First-principles data

## OH-covered a-HfO2 (6.7 per nm²), recoil ejection of Hf(OH) from the surface, outward momentum normal to the surface imparted to the entire Hf(OH) moiety, attached via 6 Hf–O bonds with its Hf lying 2.22 Å beneath the topmost atom, 1.19 nm² simulation cell, 0 K
RPBE on r2SCAN geometries results
remark: not checked against measurements; a learned potential made the glass
frozen-atom removal energy (to take neutral Hf(OH) far away with every atom frozen): 17.65 eV